Calculated properties

melt-quenched amorphous InGaZnO4 (quench rate 3 K/ps), O atom (of those within 4 Å) whose 1s level changes most at an O vacancy holding two H (charge 0) by LAK on r²SCAN geometries (remark: such values missed their lab check; a learned potential made the glass; some sites include a lasting rearrangement of the glass) -> mean absolute nuclear quadrupole coupling constant C_Q of oxygen-17 across 7 sites 4.34 MHz, minimum absolute nuclear quadrupole coupling constant C_Q of oxygen-17 among 7 sites 2.03 MHz, greatest magnitude of C_Q = e²qQ/h for ¹⁷O among 7 sites 5.73 MHz, standard deviation (1σ) of the magnitude of the ¹⁷O quadrupolar coupling constant C_Q over 7 sites 1.50 MHz